Simulation summary

## reaction cyclo[CCCHCHCHCH]* → CCHCHCHCHC* on Si-terminated C54-TiSi2(111)
rev-vdW-DF2 results
remark: this method missed its lab check; the surface itself rearranges; a much lower path may exist
activation barrier relative to the adsorbed reactant: 2.06 eV

## amorphous HfO<sub>2</sub> surface with an OH density of 6.7 nm⁻², reaction C5H13O2Si* + H2 → C5H14O2Si + H* at a full inhibitor layer of trimethoxy(propyl)silane (bound by Si(nPr)(OMe)3 + H* → SiC5H13O2* + CH4O; 2.5 per nm²), 1.19 nm² surface unit cell, gas-phase pressure of 10 Pa
transition-state theory on HSE06-D3(BJ)//r²SCAN+rVV10 results
remark: r2SCAN+rVV10 missed its lab check on layers' densities and losses; a higher saddle may lie on the way; one patch of a glass that a learned potential made; the loss may only thin the layer; the reference surface relaxed to a lower form
log10 of net reaction events per site per second at 150 °C, disregarding competing reactions: -21.3
log10 of net reaction events per site per second at 250 °C, disregarding competing reactions: -16.9
log10 of net reaction events per site per second at 350 °C, disregarding competing reactions: -13.9
log10 of net reaction events per site per second at 450 °C, disregarding competing reactions: -11.8